DFT results

compound, symmetry, system, functional, density of states within about 0.4 eV of the Fermi level [states/eV per atom], spin polarisation near the Fermi level [%], net spin moment of the cell [μB], largest spin moment on one atom [μB]
AlFe8Ti3, P3m1, "titanium-site magnesium (next to 1 Al, 12 Fe and 3 Ti), 1-in-9 replacement", GGA-PBEsol, 1.117, -3.48, 22.82, 1.356